Simulation summary

SnO2 with an amorphous structure, one triplet O2 molecule, most favorable site in one cell, center to nearest glass atom 2.16 Å before insertion, shortest contact after insertion 2.27 Å for O–O, no thermal motion; r2SCAN+rVV10 (remark: a learned potential made the glass; the search can miss sites where the gas takes an electron or reacts); Bader charge of the molecule: -0.22 e; share of the free molecule's spin that stays on it: 0.88; bond length in the molecule: 1.238 Å; largest displacement of an atom of the glass: 0.37 Å; strain energy of the glass: 0.68 eV
reaction HI* → H* + I* on Si-terminated NiSi2(111) precovered with 6.9 I per nm², surface cell area 1.15 nm²; harmonic transition-state theory on optB88-vdW//rev-vdW-DF2 (remark: the same calculation in rev-vdW-DF2 missed its lab check on clean surfaces' barriers; any barrier to entering the layer is left out); log10 of the reaction probability per collision from the gas (300 °C, if the layer doesn't block it): -3.2
m-Hf0.5Zr0.5O2 (101) slab in vacuum (P21/c, 3 cation layers), clean surfaces, Hf and Zr occupying alternate lattice planes; HSE06 on r2SCAN+rVV10 geometries (remark: not checked against measurements; the film left that phase as it relaxed, and what it became depends on the search; the k-mesh can miss a band edge); theoretical band gap (counting any surface states): 6.2 eV
α-quartz SiO2, (Ga_{Si} + Zr_{Si}) complex, spin state with total moment 2 μB for defect charge +1 and 1 μB for defect charge 0, metastable form of the defect at charge +1; DD-r2SCAN (remark: the same atoms are lower as another defect; such values missed their lab check); vertical emission energy if radiative (electron capture at charge +1): 7.12 eV; vertical photoionization energy (electron release from charge 0): 10.22 eV; vertical emission energy if radiative (hole capture at charge 0): 0.36 eV; vertical photoionization energy (hole release from charge +1): 3.46 eV
Al(C2H5)3* → Al(C2H5)2* + C2H5* on the (110) face of CoAl, Al/Co-terminated, with 2.2 CH2CHCH2 nm⁻² preadsorbed, surface cell area 0.91 nm²; harmonic transition-state theory on r2SCAN+rVV10//rev-vdW-DF2 (remark: the same calculation in rev-vdW-DF2 missed its lab check on clean surfaces' barriers; an adsorbed state may be short-lived; no saddle, as the path falls straight to the products; the slab's lower magnetic state isn't used; may be too fast, as any rise to the separated fragments isn't counted); log10 of the forward rate constant in s⁻¹ (200 °C): 11.4; log10 of the forward rate constant in s⁻¹ (300 °C): 11.4; log10 of the forward rate constant in s⁻¹ (400 °C): 11.4
NH2 adsorbed on CH3-precovered Ru(0001) with 6.9 CH3 per nm², surface cell area 1.02 nm²; rev-vdW-DF2; net Bader charge on the adsorbate: -0.35 e; work function change on adsorption: -0.06 eV; highest harmonic wavenumber of the adsorbate: 3404 cm-1
Cu solute at the Σ5 (310)[001] STGB in bcc W, substitutional solute on the W site, 3.15 atoms nm⁻²; r2SCAN + Landauer transport (remark: this method missed its lab check on pure metals' clean boundaries; may not be converged); specific resistance added to the clean boundary's: 0.31 fΩ m²; specific resistance: 1.44 fΩ m²; mean electron reflection probability: 55.7 %; Landauer conductance per area: 0.3863 ×10¹⁵ S/m²
bare (100)-oriented copper surface, ordered monolayer of the thiol C11H22S (R-SH → RS* + ½ H2, R = undec-10-enyl), Γ = 3.94 molecules nm⁻², 1/cell; BEEF-vdW on rev-vdW-DF2 geometries (remark: not checked against measurements; without the metal adatoms that real thiolates bind); reaction energy per molecule (from the uncoated surface and the gas, negative if favourable): -1.71 eV
dissociative electron capture by gaseous ScCl2(NiPr2) to give ScCl(NiPr2) + Cl⁻; B2GP-PLYP-D3(BJ)//ωB97X-D3(BJ) (remark: not checked against measurements); thermochemical threshold energy at 0 K: 1.97 eV
β-Si3N4(0001) covered with NH2 (6.0 nm⁻²) and NH (6.0 nm⁻²), band of the rock of CH3 bonded to C (mixed with the Mo-N stretch of N bonded to C and Mo; the highest in wavenumber of 4 such; one mode per cell) at the reacting site after the step N-H* + Mo(NtBu)2(NMe2)2 → N-Mo(NtBu)2(NMe2)* + HNMe2, cell area 1.5 nm²; rev-vdW-DF2 (remark: not checked against measurements; the product may have lower forms); infrared intensity (per cell, field normal to the surface): 1.3 km/mol
low-density amorphous structure of InGaZnO4 at 5.24 grams per cubic centimetre, O atom (neighbours Zn at 2.06 Å (which has 4 O), Ga at 2.09 Å (5 O), In at 2.15 Å (3 O), In at 2.19 Å (5 O); 4.33 Å from the defect) at an O vacancy holding one H (charge 0; as H on metal; the missing O was bonded to 2 In and 1 Ga; nearest metals Ga at 1.9 Å, In at 2.3 Å, In at 2.4 Å, In at 2.9 Å and Ga at 3.2 Å); HSE06 on r2SCAN geometries (remark: a learned potential made the glass; this form is never the stable one in HSE06); net s spin on the atom (in its PAW sphere): 0.012 electrons; net p spin on the atom (in its PAW sphere): 0.060 electrons
2H-phase WS2 (P63/mmc) with 2.08% Te-for-S substitution (dopant concentration 7.7×10²⁰ cm⁻³), bulk layered material, ordered neutral dopants, lattice constants fixed at pristine r2SCAN+rVV10 values, SOC neglected; LAK on r2SCAN+rVV10 geometries (remark: not checked against measurements); dopant scattering potential for electrons (rms matrix element times cell volume, between states 0.66 Å⁻¹ apart and 0.00 eV from the band edge): 20 eV Å³
dissociation step *RhCl(CO) → *RhCl + *CO on O/Rh(211) with 15.0 O atoms per nm² already on the surface, surface cell area 1.07 nm²; optB88-vdW//rev-vdW-DF2 (remark: the same calculation in rev-vdW-DF2 missed its lab check on clean surfaces' barriers; the surface itself rearranges; the layer rearranges into a higher form than its reference, and a lower one may exist; an adsorbed state may be short-lived; the search may have missed a lower arrangement of the layer); reverse activation barrier from the separately adsorbed products: 1.52 eV
short-circuited Ru(0001)/Hf0.5Zr0.5O2(111)/Ru(0001) capacitor with a polar Pca2_1 film, 6 cation planes thick, ordered alloy, hcp Ru strained to fit the film, abrupt single-domain model, polarization counted from cubic fluorite, with Sn in place of all the outermost cations at its top interface; PBEsol on r2SCAN+rVV10 geometries (remark: not checked against measurements); difference between the polarities in the two interfaces' mean electron barrier (polarized up minus down): -0.26 eV; energy difference between the polarities (polarized up minus down): -0.39 J/m²
bare NiSi(010), in the setting Pnma, whose b is the shortest axis, In atom (bonded to Cl, and to Si of the surface) of intact adsorbed InCl3, coverage 0.89 per nm²; r2SCAN ΔSCF on r2SCAN+rVV10 geometries (remark: not checked against measurements; the thin slab distorts; the surface is metastable, as it has a lower form; partly dissociated, with a bond stretched by over 18%; at best metastable, as a reacted form is lower); core-level In 3d5/2 binding-energy shift (relative to In bonded to 3 Cl in gaseous InCl3, after adding the adsorbate-free surface's work function): -4.15 eV; initial-state part of the In 3d5/2 shift (relative to In bonded to 3 Cl in gaseous InCl3, after adding the adsorbate-free surface's work function): -0.95 eV; final-state (screening) part of the In 3d5/2 shift (relative to In bonded to 3 Cl in gaseous InCl3, after adding the adsorbate-free surface's work function): -3.20 eV
4H-SiC (space group P63mc), Ca_{C}, 4H crystal, +2 charged defects at 1E20 cm^-3, Ca relaxes away from the C h-site, no scattering by free electrons or holes; r2SCAN + T-matrix and Boltzmann transport (remark: this method missed its lab check on dopants that give free carriers; the defect's scattering is probably a little low; may not be converged in the phonon mesh; rough, as its electronic state depends on the k-points); lattice thermal conductivity at 300 K (perpendicular to c): 149 W/(m K); lattice thermal conductivity at 300 K (along c): 134 W/(m K)
cubic Y2O3, (Fe_{Y} + v_{Y}) complex, in the lowest-energy configuration along its migration path; DFT (r2SCAN) (remark: a rival form or path lies close; an unsure charge correction; not checked against measurements); relaxation volume (charge -3, Fermi level at the valence band top): 3.9 Å³; relaxation volume (charge -3, Fermi level at the conduction band bottom): -9.2 Å³
short-circuited TiN(111)/Pca2_1-Hf0.5Zr0.5O2(001)/TiN(111) heterostructure with each electrode terminated by its Ti plane, 8 cation planes thick, ordered alloy, rock-salt TiN strained to fit the film, single domain, polarization counted from cubic fluorite, with Si in place of all the outermost cations at its top interface, polarized away from the top interface; TASK on r2SCAN+rVV10 geometries (remark: not checked against measurements; an interface reacted; the film became distorted at an interface; the reference film became distorted at an interface); shift of the top interface's electron barrier from the stoichiometric interface's: 0.63 eV
initially bare Ir(100), after adsorbing 10.2 F per nm², removal of one surface atom as Ir(g), 1.18 nm² cell; r2SCAN+rVV10 (remark: not checked against measurements; an upper bound); removal energy (at the easiest site found, with any ligands taken from the surface): 7.72 eV
a-In–Ga–Zn–O with cation ratio In:Ga:Zn = 1:2:1, O atom (bonded to 2 In and 1 Ga at 1.85 to 2.18 Å), defect-free, melt-quenched sample 5; LAK on r2SCAN geometries (remark: such values missed their lab check; a learned potential made the glass); quadrupole coupling C_Q of ¹⁷O: 2.60 MHz
bare (111)-oriented platinum surface, ordered monolayer of the sulfonic acid C4H10O3S (R-SO3H → RSO3* + ½ H2, R = butyl), Γ = 5 molecules nm⁻², 1/cell; optB88-vdW on rev-vdW-DF2 geometries (remark: not checked against measurements; includes a rearrangement of the surface); reaction energy per molecule (from the uncoated surface and the gas, negative if favourable): -0.95 eV
wurtzite BeO (space group P63mc), Li on Be's site, net spin 2 μB at charge +1 and 1 μB at charge 0; hybrid DFT (HSE06) (remark: such values missed their lab check); effective phonon energy (charge +1, along the +1/0 configuration coordinate): 75 meV; relaxation energy (charge 0, from the geometry of charge +1): 1.10 eV; Huang Rhys factor (charge 0, from the geometry of charge +1): 11; effective phonon energy (charge 0, along the +1/0 configuration coordinate): 92 meV; emission width at 0 K (electron capture at charge +1): 0.67 eV
diffusion of the interstitial N along the (112)[1-10] symmetric tilt grain boundary in C11b MoSi2; DFT (r2SCAN) (remark: not checked against measurements); migration barrier (along [1-10]): 0.83 eV; migration barrier (along [11-1]): 1.19 eV; migration barrier in the easiest direction minus the bulk's: -0.13 eV; migration barrier in the easiest direction minus the bulk's, plus the segregation energy: -1.68 eV
a-In–Ga–Zn–O with cation ratio In:Ga:Zn = 4:1:1, Zn atom (bonded to 4 O at 1.90 to 2.05 Å), defect-free, melt-quenched sample 6; r2SCAN with semicore states (remark: such values missed their lab check; a learned potential made the glass); quadrupole coupling C_Q of ⁶⁷Zn: -15.6 MHz
a-In–Ga–Zn–O with cation ratio In:Ga:Zn = 5:1:3, O atom (bonded to 3 In and 1 Zn; 3.81 Å from the defect) at two interstitial H from a split H2 (charge 0; as one H on metal and a hydroxyl; the metals nearest to either H are Zn at 1.7 Å, Zn at 2.0 Å, In at 2.5 Å, In at 2.6 Å and In at 2.6 Å); DFT (r2SCAN) (remark: such values missed their lab check; a learned potential made the glass); quadrupole coupling C_Q of ¹⁷O: -2.36 MHz; field-gradient asymmetry η: 0.76
Ge–Ge oxidation by H2SO5(aq) in the GeH(GeH3)(OH)-GeH3 cluster model of Ge, cluster + 3 explicit waters, 1 mol dm⁻³ etchant as a preassociated complex, competing non-lowest path, single-step oxidation; ωB97M-V/SMD//B3LYP-D4 (remark: this method missed its lab check; probably too high, as this functional overestimates saddles with a long O-O bond; ωB97M-V's barriers for Ge and SiGe are far above those from measured etch rates); Gibbs energy barrier at 25 °C (largest rise from the reactants or any minimum reached first): 109.9 kJ/mol
wurtzite GaN with Be on 25% of the cation sites and Zr on 25% of the cation sites, stress-free, one quasi-random Ga24Be12Zr12N48 cell, lowest unconstrained path found for polarization reversal in 48 formula units; r2SCAN+rVV10; volume per cation site (at the transition state): 22.98 Å³; c/a ratio (at the transition state): 1.559; theoretical band gap (at the transition state): 1.7 eV
O vacancy with added N near the amorphous La2O3/amorphous SiO2 interface, 0.5 Å into the a-La2O3 from interface 1; hybrid DFT (HSE06) (remark: one site in one model; not checked against measurements); passivation reaction energy (negative if exothermic) exchanging atoms with N2 molecules (Fermi level at mid-gap of amorphous La2O3): -0.68 eV; passivation reaction energy (negative if exothermic) from NH3, releasing 3/2 H2 (Fermi level at mid-gap of amorphous La2O3): 0.44 eV
P21/c HfO2 with 3.12% of the cations replaced by La and 3.12% by V, fully relaxed, single Hf30LaVO64 SQS; HSE06 on r2SCAN+rVV10 geometries (remark: not checked against measurements); theoretical band gap (counting any defect levels): 2.9 eV
wurtzite GaN, (Sc_{Ga} + N_{i}) complex, charge +2, spin 1/2, about Cs symmetry, nucleus: Sc with 6 N at 2.02 to 2.40 Å, part of the defect, 2.36 Å from the atom with the most spin; hybrid DFT (HSE06); net spin on the atom (in its Voronoi cell): 0.021 electrons; net s spin on the atom (in its PAW sphere): -0.001 electrons; net p spin on the atom (in its PAW sphere): -0.001 electrons; net d spin on the atom (in its PAW sphere): 0.017 electrons
PbZrO3 (space group Pbam), Na on Pb's site, on the 4h site with 8 O neighbours at a mean 2.73 Å, with the pure elements as reservoirs; rev-vdW-DF2 with HSE06 band edges (remark: not checked against measurements); formation energy with Fermi level in mid gap: -1.11 eV; most stable charge with Fermi level in mid gap: -1 e
wurtzite ZnO (space group P63mc), Mn on Zn's site, neutral, 5 unpaired electrons, 1e20 defects/cm³; r2SCAN + T-matrix and Boltzmann transport (remark: this method missed its lab check; leaves out scattering by the defect's spin or reorientation; the longest shear waves are probably too slow); mean phonon-defect scattering rate from the mass change alone (0.5 THz): 0.00031 ns⁻¹; mean phonon-defect scattering rate from the mass change alone (1 THz): 0.0047 ns⁻¹